Calculated properties

Y2Rh3Si (P63/mmc), (10-10) surface, 4.7 Å film / PBEsol+DMFT / largest local d moment surviving at long times in the paramagnet: 0.127 Bohr magnetons / largest instantaneous d-shell magnetic moment: 1.187 Bohr magnetons / quasi-particle mass in units of the bare band mass: 1.118
L12 trinickel aluminide / PBEsol+DMFT / largest local d moment surviving at long times in the paramagnet: 0.152 Bohr magnetons / largest instantaneous d-shell magnetic moment: 0.998 Bohr magnetons